Calculated properties

Task: estimate the GGA-PBEsol result for Cr3N2 in R-3m (remark: without LO-TO splitting).
Answer: highest zone-center phonon 652 cm⁻¹

Task: estimate the rigid-ion Morse (force field) result for rhombohedral Ca3SiO5 ((10-10)-plane biaxial strain: -2.4%) (remark: without LO-TO splitting).
Answer: highest zone-center phonon 1002 cm⁻¹